rock-salt magnesium oxide, Li dopant on a Mg site, charge -1, atom: Mg with 6 O at 2.04 to 2.11 Å, 4.2 Å from the defect; PBEsol ΔSCF on r²SCAN geometries (remark: such values missed their lab check, which had only other elements; the frozen core may make Mg's shifts 10 to 20% too large); Mg 2p BE shift vs. pristine crystal -0.45 eV